DFT results

Q: What does r²SCAN give for Hf4Y3LaO14 (R-3m, rhombohedral) ((0001) in-plane biaxial strain of -1%)?
A: The energy relative to the unstrained cell is 3.226 meV/atom and the mean in-plane stress, positive in tension is -3.746 GPa.

Task: estimate the SevenNet-0 (machine-learned potential) result for Al2IrMn2B2 (Cmmm, orthorhombic) (remark: doubtful: it relaxed to a cell whose proportions differ from the given one's by over 8%).
Answer: lowest optical phonon at the zone centre (negative if imaginary) -46.98 cm⁻¹